First-principles data

According to HSE06 hybrid DFT, a Hf dopant on an Al site (HfAl) in wurtzite AlN in P6₃mc (charge -1, spin 1, about Cs symmetry, nucleus: N with 4 Al at 1.84 to 1.91 Å, 3.53 Å from the atom with the most spin) (remark: the ground state is unsure) has an isotropic ¹⁴N hyperfine coupling a of 26.6 MHz, an axial ¹⁴N hyperfine coupling b (A∥ = a + 2b) of 1.64 MHz, a quadrupole coupling eQVzz/h of ¹⁴N of -0.38 MHz, a field-gradient asymmetry η of 0.06, a net spin on the atom (in its Voronoi cell) of 0.104 electrons and a net s spin on the atom (in its PAW sphere) of 0.017 electrons.